Calculated properties

r2SCAN+rVV10 gives hexagonal TaSi2(0001) grown on orthorhombic CaZrO3(010), coincidence cell 2 (remark: this method failed a lab check: work of separation) a separation work of 1.69 J m-2. r2SCAN+rVV10 predicts that rhombohedral RbHoSe2(0001) grown on orthorhombic MgB4(100), coincidence cell 2 has a separation work of 0.466 J m-2 and a shortest nearest-neighbor distance across the interface of 3.08 angstrom. r2SCAN+rVV10 predicts that YPO4(100) (zircon structure) with an Ag(001) overlayer (remark: this method failed a lab check: a work of adhesion's change between two substrates) has an ideal work of separation (W_sep) of 0.670 J m-2, a min(W_sep, 2γ_metal) of 0.665 J m-2 and an equilibrium contact angle of 119 °. r2SCAN+rVV10 predicts that trirutile MgSb2O6(001) grown on cubic BaSnO3(100), coincidence cell 2 has a separation work of 1.88 J m-2, a shortest nearest-neighbor distance across the interface of 1.93 angstrom and an interfacial dipole of 1.11 eV. r2SCAN+rVV10 predicts that cubic Mg2Ge(111) grown on cubic PbSe(111) has a separation work of 0.859 J m-2, a shortest nearest-neighbor distance across the interface of 2.64 angstrom and an interfacial dipole of -0.389 eV. r2SCAN+rVV10 predicts that Im-3m Cs(110) on P63/mmc MoTe2(0001) (remark: this method failed a lab check: work of separation) has a separation work of 0.499 J m-2. r2SCAN+rVV10 gives cubic AlP(110) grown on cubic BaF2(111) a separation work of 1.10 J m-2, a shortest nearest-neighbor distance across the interface of 1.79 angstrom and an interfacial dipole of 2.60 eV. r2SCAN+rVV10 predicts that Pm-3m Cu3Au(111) on Cmcm SrSn(010) has a separation work of 1.53 J m-2, a shortest nearest-neighbor distance across the interface of 2.74 angstrom and a contact potential Vc of 3.01 eV. r2SCAN+rVV10 gives CaF2-type NiSi2(110) grown on rhombohedral LiRhO2(0001) (remark: this method failed a lab check: work of separation) a separation work of 0.576 J m-2. r2SCAN+rVV10 gives loellingite FeAs2(101) grown on tetragonal Sr3Ti2O7(001) a separation work of 0.785 J m-2, a shortest nearest-neighbor distance across the interface of 1.93 angstrom and an interfacial dipole of 3.25 eV. r2SCAN+rVV10 gives tetragonal MnIr(110) grown on D03 LaMg3(110), coincidence cell 4 a separation work of 3.17 J m-2, a shortest nearest-neighbor distance across the interface of 2.55 angstrom and a contact potential Vc of 1.30 eV. r2SCAN+rVV10 gives face-centered cubic Al(110) grown on cubic CdTe(110) (remark: this method failed a lab check: work of separation) a separation work of 0.638 J m-2.